Compound, Space group, Method, Remark, Formation energy [eV/atom]
CaPb2, "P6_3/mmc, no. 194", PBE+D3(BJ), doubtful: it includes the strain energy of another functional's geometry, -0.33
O2SnZn, "R3m, no. 160", PBEsol, -, -1.17
GeN8PbSi4, "R3m, no. 160", WC, doubtful: it includes the strain energy of another functional's geometry, -0.40
AsIn4PSb2, "Cm, no. 8", PBEsol, -, -0.10
As5Ga2In4N, "C2, no. 5", PBE, doubtful: it includes the strain energy of another functional's geometry, -0.13
Li4Pd3AuPb4, C222, PBEsol, -, -0.33
Ba2O9PbSn3, "P4/mmm, no. 123", PBE, -, -1.89
InPbTe2, "P4/mmm, no. 123", PBEsol, -, -0.29
RbKAl2F8, Cmmm, PET-MAD-S 1.6+D3(BJ) (machine-learned potential), -, -3.69
HfO8Ti3, "C222, no. 21", LDA, doubtful: it includes the strain energy of another functional's geometry, -3.55
MgHgSe2, P-4m2, PET-OMAD-S (machine-learned potential), -, -0.70
AgLiCuS2, I-4m2, PET-OMat-S (machine-learned potential), -, -0.28